DFT results

Q: What does r²SCAN+rVV10 give for monoclinic Ni4RuTa3Te4 (P2/m, #10)?
A: The mass per unit volume is 10.08 g cm⁻³, the E_compound − E_competing phases is 49 meV atom⁻¹, the cohesive energy (E_coh) is 5.47 eV/atom and the total DOS at the Fermi energy is 0.49 per eV per atom.

Q: What does r²SCAN+rVV10 give for the (100) surface of Cs4Pt(N3)2 (I-42d)?
A: The specific surface energy is 0.27 J/m2.

Q: What does r2SCAN give for MnCo2P (Fm-3m)?
A: The cell volume per atom is 10.9 Å3/atom.

Q: What does r2SCAN give for tetragonal Sc2MoO5 (P42/m, #84)?
A: The formation energy is -3.12 eV/atom.

Q: What does r²SCAN+rVV10 give for the (001) surface of Bi3Sb5Te3Se9 (P21/m)?
A: The valence band maximum below the vacuum level is 5.58 eV.

Q: What does r²SCAN+rVV10 give for trigonal ScAlNb2Te6 (P-3m1, #164)?
A: The formation energy is -0.75 eV/atom.

Q: What does r²SCAN+rVV10 give for monoclinic Cu2Hg2SiSe5 (Cc, #9)?
A: The mass per unit volume is 6.74 g cm⁻³, the E_compound − E_competing phases is 21 meV atom⁻¹, the cohesive energy (E_coh) is 3.11 eV/atom and the total DOS at the Fermi energy is 0.00 per eV per atom.

Task: estimate the HSE06 result for rhombohedral Mg2Cr3VS8 (R-3m, #166).
Answer: theoretical min. direct gap 2.04 eV

Q: What does r²SCAN+rVV10 give for trigonal YPd3Bi3 (P3, #143)?
A: The formation energy is -0.50 eV/atom.

Task: estimate the PBEsol result for orthorhombic FeRuSi (Pnma, #62).
Answer: shear modulus 128 GPa and Young's modulus of elasticity 333 GPa

Task: estimate the r²SCAN+rVV10 result for trigonal Cs6Te2S (P-31m, #162).
Answer: cell volume per atom 52.6 Å3/atom

Q: What does r2SCAN give for MnAl2 (I4/mmm) (no spin)?
A: The cell volume per atom is 12.9 Å3/atom.